crystal; case; functional; remark; result
amorphous HfO2 on monolayer WSe2; "W atom (bonded to 1 H at 1.88 Å and 5 Se at 2.49 to 2.53 Å; bonded to the added H; 3.1 Å into the monolayer WSe2 from the other interface) at a Se vacancy with added 2 H (charge -1; spin moment 1 μB; 2.0 Å into the monolayer WSe2 from the interface) in a stack"; PBEsol ΔSCF on HSE06+D3(BJ) geometries; "atoms' shifts narrowly missed their lab check; one small model of the interface"; "initial-state term of ΔEB(W 4f) relative to the same atom in the defect-free model -0.57 eV; final-state contribution to the W 4f core-level shift relative to the same atom without the defect 0.01 eV"
addition RuOF₄(g) + H₂S(g) → Ru(OH)(SH)F₄(g); -; transition-state theory with Eckart tunneling on ωB97M-V//ωB97X-D3(BJ); "not checked against measurements; spin-contaminated; needs a change of spin, so may be far slower; another path, which needs no crossing of spins, may set the rate; a far lower saddle may exist; may be far slower at low pressure"; "base-10 logarithm of the probability of reaction per collision on the triplet surface at 100 °C in the high-pressure limit -15.7; base-10 logarithm of the probability of reaction per collision on the triplet surface at 200 °C in the high-pressure limit -13.3; base-10 logarithm of the probability of reaction per collision on the triplet surface at 300 °C in the high-pressure limit -11.6; base-10 logarithm of the probability of reaction per collision on the triplet surface at 400 °C in the high-pressure limit -10.3"
transition state of the gas-phase protolysis W((CH3)3CN)2(N(CH3)2)2 + N2H4 → W((CH3)3CN)2(N(CH3)2)(NH2NH) + HN(CH3)2; singlet path; ωB97X-D3(BJ); -; "modulus of the imaginary frequency ω‡ 1310 cm-1; Hirshfeld group charge Q of the atoms originating from the first reactant -0.01 e"
bare (11-20) face of 4H-SiC; "surface C atom (bonded to 3 Si, and to Si of the adsorbate; 0.1 Å above the adsorbate-free surface's top heavy atom) beside reacted SiCl4 (split into Cl3Si (on C and Si) and Cl (on Si)), coverage 0.93 per nm²"; PBEsol ΔSCF on r2SCAN+rVV10 geometries; "its lab check passed, but had no case like this; other products may be lower"; "BE(C 1s) relative to E_vac of the surface prior to adsorption (single-line experimental calibration) 289.22 eV; binding energy offset of the carbon 1s photoemission peak from the substrate's own peak 1.12 eV"
saddle point for the gas-phase GeH₄ + O → GeH₃ + OH abstraction reaction; triplet path; ωB97X-D3(BJ); -; "modulus of the imaginary frequency ω‡ 212 cm-1; Hirshfeld group charge Q of the atoms originating from the first reactant 0.08 e; net spin population on the first reactant fragment 0.25"
the reaction SiH3N(CH3)2* → N(CH3)2* + SiH3* on Si-terminated TaSi2(10-12) precovered with 17.7 Ta per nm²; 1.53 nm² cell; harmonic transition-state theory on RPBE//rev-vdW-DF2; "an adsorbed state may be short-lived; it may split as it lands; the layer has a lower arrangement that the search missed; may be too fast, as any rise to the separated fragments isn't counted; further bonds break past the saddle"; "decadic logarithm of the forward rate coefficient in s⁻¹ at 200 °C 10.9; decadic logarithm of the forward rate coefficient in s⁻¹ at 300 °C 11.4; decadic logarithm of the forward rate coefficient in s⁻¹ at 400 °C 11.7"
an O vacancy with added S near the interface of amorphous SiO2 on amorphous InGaZnO4; 1.3 Å into the amorphous InGaZnO4 from interface 1; HSE06 hybrid DFT; "one site in one model; the glass itself may hold the carrier; the passivant doesn't stay bonded at the defect; includes a wider rearrangement of the stack; an unsure charge correction; its depth differs with its charge; this method missed its lab check"; +6/0 CTL referenced to the VBM of amorphous InGaZnO₄ 2.05 eV
α-cristobalite SiO₂(101) slab bearing 4.9 single silanols (≡Si-OH) per square nanometer of surface; band of the O-H stretch of weakly hydrogen-bonded OH bonded to Si (one mode per cell) at the reacting site after the step Si-O-H* + HfCl4 → Si-O-HfCl3* + HCl (earlier: SiCl4 binds at O-H and loses Cl as HCl, then H2O replaces the grafted group's Cl with OH, releasing HCl (three times)), 1.6 nm² cell; rev-vdW-DF2; the product may have lower forms; average length of the stretching bonds 0.985 angstrom
SiH₂Cl₂(ads) → SiHCl₂(ads) + H(ads) on Si-terminated CoSi₂(111) at a Cp precoverage of 4.0 nm⁻²; 1.49 nm² cell; RPBE//rev-vdW-DF2; "the layer has a lower arrangement that the search missed; the layer rearranges into a higher form than its reference, and a lower one may exist; the reactant is unbound in this method, so this means little"; activation energy from the adsorbed reactant 1.77 eV
In-Ga-Zn oxide (amorphous, 3:2:1 metal atomic ratio); "O atom (bonded to 3 In and 1 Ga; 3.02 Å from the defect) at an O vacancy with one H 2.0 Å away (charge -1; as H on metal; the missing O was bonded to 3 In and 1 Ga; the metals nearest to the vacant site are Ga at 1.8 Å, In at 1.8 Å, In at 2.2 Å, In at 2.4 Å and Ga at 3.8 Å)"; r2SCAN meta-GGA; "such values missed their lab check; a learned potential made the glass; it may ionize in a larger cell; metals trap two of the electrons, and in HSE06 such forms are almost never as stable as charge +1"; "¹⁷O quadrupole coupling constant (C_Q) 3.18 MHz; asymmetry ηQ of the quadrupole coupling tensor 0.39"
zircon-type HfSiO₄; Be incorporated on the Si sublattice; r2SCAN meta-GGA; this charge state isn't settled; "nearest-neighbour Be–O distance, charge state +1 1.58 angstrom; displacement of Be from the lattice site in charge state +1 0.03 angstrom"
Si(100)-(2×1) surface with all dimers doubly occupied by H (one per dimer atom); one impact of a neutral 25 eV Ne atom, incident along the normal, on a line that passes 1.92 Å from Si 1.2 Å below the top and 0.14 Å from Si 2.5 Å below the top, slab at 0 K, depths below the host's highest atom, negative above it; r2SCAN molecular dynamics; one trajectory, not a mean; "nearest-neighbor distance dNN of the projectile at 0.8 fs 2.86 angstrom; nearest-neighbor distance dNN of the projectile at 5 fs 2.73 angstrom; nearest-neighbor distance dNN of the projectile at 9.2 fs 2.74 angstrom; nearest-neighbor distance dNN of the projectile at 13.5 fs 2.50 angstrom; nearest-neighbor distance dNN of the projectile at 17.8 fs 2.16 angstrom; nearest-neighbor distance dNN of the projectile at 22.4 fs 1.56 angstrom"